| formula | space group | system | theory | remark | result |
|---|---|---|---|---|---|
| BeZn3S4 | I-42m | vacancy-mediated S self-diffusion, ion charge: -2, path: the easiest | r2SCAN on a learned potential's paths | - | activation energy for migration 1.71 eV |
| GaN | - | Co migration by the interstitial mechanism, wurtzite, charge +2, unpaired electrons: 3 | r2SCAN | this method missed its lab check | diffusion barrier in the (0 0 1) plane 1.19 eV |
| gallium(III) arsenide | - | interstitial K diffusion, zinc-blende, q=+1 | HSE06 | - | migration energy barrier for 3D percolation 1.33 eV |
| SiGe | - | Sn migration by the interstitial mechanism, ordered zinc-blende, charge 0 | r2SCAN | - | migration energy barrier for 3D percolation 1.19 eV |
| carborundum | - | interstitial In diffusion, 4H, q=+1 | HSE06 | this method missed its lab check | diffusion barrier in the (0 0 1) plane 3.33 eV |
| indium sesquioxide | - | interstitial Be diffusion, bixbyite, q=+2 | CCSD(T) embedded in RPA+ | this method missed its lab check | migration energy barrier for 3D percolation 1.76 eV |
| GeO2 | - | C migration by the interstitial mechanism, α-quartz, charge 0 | r2SCAN | this method missed its lab check | diffusion barrier along [0 0 1] 2.72 eV |
| elemental silicon | - | Al–vacancy pair moving on the Si sublattice, diamond-cubic, q=-1 | RPA+ on r2SCAN's orbitals | In r2SCAN, at the lowest form, the triplet lies only +0.06 eV from the closed shell before it relaxes, and it has a path only in the smaller cell; r2SCAN's gap at that k-point is only 0.49 eV in one structure, and the RPA is unsure at small gaps; this method missed its lab check | migration energy barrier for 3D percolation 1.63 eV |
| InGaZnO4 | P2/m | Br migration by the interstitial mechanism, ordered crystalline, charge -1 | r2SCAN | r2SCAN's barrier changed by -0.40 eV from the smaller supercell to the larger, so it may not be converged in the cell's size; In r2SCAN another form that isn't compact lies up to 0.2 eV below the one that the barrier counts from | migration energy barrier along the [0 1 0] direction 1.12 eV; upper limit of the migration energy within the (0 0 1) plane 1.33 eV; upper bound on the 3D migration barrier 3.47 eV |
| Y3Al5O12 | Ia-3d | Au migration by the interstitial mechanism, garnet, charge -1 | r2SCAN | r2SCAN's barrier changed by +0.37 eV from the smaller supercell to the larger, so it may not be converged in the cell's size; In r2SCAN a form with the displaced host atom further from the guest, or the host further rearranged, lies up to 0.9 eV below the lowest compact form | migration energy (E_m) for three-dimensional transport 1.16 eV |
| Al2O3 | - | Cu migration by the interstitial mechanism, corundum, charge +2, unpaired electrons: 1 | RPA+ on HSE06's orbitals | this method missed its lab check | migration energy barrier for 3D percolation 2.23 eV |
| lanthanum(III) oxide | - | interstitial N diffusion, hexagonal, q=-3 | r2SCAN | this method missed its lab check | diffusion barrier in the (0 0 1) plane 1.14 eV |